DFT results

AlH2(Me-amd) adsorbed on Al/Cu-terminated θ-CuAl2(101), Me-amd: N,N'-dimethylacetamidinate
functional: rev-vdW-DF2
C-C bond length within the adsorbate: 1.51 Å
longest Al-H bond length within the adsorbate: 1.69 Å

CH3CH2CH3 adsorbed on the Si/Ti-terminated Ti5Si3(0001) surface
functional: rev-vdW-DF2
remark: the program warned about an electronic state
C-C bond length within the adsorbate: 1.53 Å